Computed values

Formula; Symmetry; System; Method; Near-Fermi-level density of states (DOS, window half-width ≈ 0.2 eV) [states/eV per atom]
metallic rhodium(0001) slab; R-3m; 19.6 Å film; r2SCAN meta-GGA; 1.583